- cubic diamond (C), H_i, total spin moment of 1 μB in the 0 charge state and 0 μB in the -1 charge state: r2SCAN (remark: such energies were too low in their lab check) vertical photoluminescence energy for electron capture at charge 0 0.89 eV, vertical defect-to-conduction-band transition energy, initial charge -1 1.10 eV, vertical emission energy for radiative capture of a hole by the defect in charge state -1 3.26 eV, Franck-Condon photoionization energy for hole release from charge 0 3.47 eV
- Hf0.5Zr0.5O2, tetragonal, S.G. P42/nmc, cation sites 3.12% Al and 3.12% Ta, cell and ions relaxed to zero stress, single Hf15Zr15AlTaO64 SQS cell: r2SCAN+rVV10 average Bader charge of Al 2.59 e, average Bader charge of Hf 2.74 e, average Bader charge of Zr 2.70 e, average Bader charge of Ta 3.04 e, average Bader charge of O -1.36 e
- h-BN [P63/mmc], interstitial Mg, with the pure elements as reservoirs: r2SCAN+rVV10 with HSE06 band edges (remark: a lower state may be missing; an unsure finite-size correction; not checked against measurements) defect formation enthalpy with the Fermi energy at midgap 2.73 eV, preferred defect charge q with the electron chemical potential at mid-gap 2 e
- the gas-phase insertion SiH2Cl2 + SiF2 → SiH2ClSiClF2: ωB97M-V//ωB97X-D3(BJ) (remark: this method missed its lab check on activation energies) enthalpy of the singlet transition state relative to the separated reactants at 298 K 63.6 kJ/mol
- alpha-cristobalite SiO2 (101) surface carrying 4.9 × 10¹⁴ single silanols/cm², gain peak (mostly the O-H stretch of hydrogen-bonded OH bonded to Si; the higher in wavenumber of 2 such) in the infrared difference spectrum (after less before, reacting groups only, field normal to the surface, 20 cm-1 line width) of the step O-H* + SiPh(OMe)3 → O-SiPh(OMe)2* + MeOH, simulation cell of 1.6 nm²: r2SCAN+rVV10 (remark: not checked against measurements; the product may have lower forms) IR intensity gain per cell, expressed as a single line of equal peak height 140 km/mol
- gaseous MoCl4(OtBu), name: (tert-butoxo)tetrachloromolybdenum: ωB97X-D3(BJ) maximum Cl-Mo-O angle 110 degrees
- clean (111) surface of bixbyite In2O3, reaction In* + 3 HCl(g) + 2 CO(g) → In vacancy holding 3 H + InCl3(CO)2(g) at a top In atom (originally bonded to 5 O), cell area 1.78 nm²: ωB97M-V//r2SCAN+rVV10 (remark: not checked against measurements) overall reaction energy per atom removed -1.95 eV
- dissociation of adsorbed SiH4 into adsorbed SiH3 and H on F-precovered Mo(110) (7.1 F atoms per nm²), A = 1.12 nm²: harmonic transition-state theory on r2SCAN+rVV10//rev-vdW-DF2 (remark: the same calculation in rev-vdW-DF2 missed its lab check on clean surfaces' barriers; the layer rearranges into a higher form than its reference, and a lower one may exist; an adsorbed state may be short-lived; it may split as it lands) log10(k1/s⁻¹), forward step, T = 200 °C 12.8, log10(k1/s⁻¹), forward step, T = 300 °C 12.8, log10(k1/s⁻¹), forward step, T = 400 °C 12.8
- MgAl2O4 glass, reaction Mg-O + H2O → Mg-OH + H-O of one molecule with one Mg-O bond, on average for 3 bonds taken as representative: r2SCAN+rVV10 (remark: barely checked against measurements; a learned potential made the glass; probably about 0.2 eV too low, to judge by coupled cluster on molecules; the search is unsure in glasses with a metal; at some sites the attacked bond doesn't fully break) ΔE‡ (relative to the separated gas molecule and glass) 1.03 eV
- hydroxylated (0001) surface of α-Al2O3 with a bridging OH density of 15.3 nm⁻², reaction O-AlMe2* → O-Al(CH2)* + CH4 (hydrogen transfer between ligands; following O-H* + AlMe3 → O-AlMe2* + CH4; the grafted Al is bonded to one O and one OH of the surface), surface supercell of 1.37 nm²: r2SCAN+rVV10 (remark: not checked against measurements; a lower path may exist) ΔE‡ 2.89 eV, Ea,rev (from adsorbed products) 1.04 eV
- N dangling bond (backed by three Ga) with added H near the interface of Si3N4 on the polar faces of Al0.25Ga0.75N, depth 1.0 Å in the Al0.25Ga0.75N, N-polar (000-1) face against Si3N4, interface 2: r2SCAN (remark: one site in one model; shallow levels aren't counted; a lower structure may be missing) charge state stable throughout the band gap of Al0.25Ga0.75N 0.00 e
- adsorbate-free Ru(0001), surface Ru atom (bonded to 9 Ru, and to 2 C of the adsorbate; 0.3 Å above the adsorbate-free surface's top heavy atom) beside reacted W(CO)6 (split into C5O5W (on Ru) and CO (on Ru)), θ = 0.99 nm⁻²: r2SCAN ΔSCF on r2SCAN+rVV10 geometries (remark: its lab check passed, but had no case like this; other products may be lower) Ru 3d5/2 binding energy (referenced to the Fermi level, calibrated to one measured line) 279.73 eV, binding energy offset of the ruthenium 3d5/2 photoemission peak from the substrate's own peak -0.27 eV, initial-state contribution to the substrate-referenced ruthenium 3d5/2 binding-energy shift -0.32 eV, Ru 3d5/2 final-state shift vs. the substrate line 0.05 eV